DFT results

- unsupported 8-cation-layer HfO2 (011) slab cleaved from the monoclinic P21/c phase, +1.5% in-plane biaxial strain, unpassivated: r2SCAN+rVV10 (remark: not checked against measurements) effective coordination number in cation layer 1 (counted from the surface, mean of both faces) 5.2, effective coordination number in cation layer 2 (counted from the surface, mean of both faces) 6.4, effective coordination number in cation layer 3 (counted from the surface, mean of both faces) 6.7, effective coordination number in cation layer 4 (counted from the surface, mean of both faces) 6.7